Calculated properties

thermal ALD of ZrSi2 on Si-terminated ZrSi2(021) (axes c < a < b) from ZrCp2Cl2, then Si3H8, doses: 10 Pa for 2 s then 100 Pa for 10 s, with 5 s purges by a mean-field microkinetic model on RPBE//rev-vdW-DF2 (worse than guessing on published processes) (remark: this model missed its lab check; the model has no sink for the precursor's carbon, so any that stays limits growth; no growth of ZrSi2; that may be false, as this functional puts deposition too far uphill) -> net number of Si atoms deposited per unit area per cycle at 400 °C 0.00 atoms/nm², net number of Zr atoms deposited per unit area per cycle at 400 °C 0.00 atoms/nm²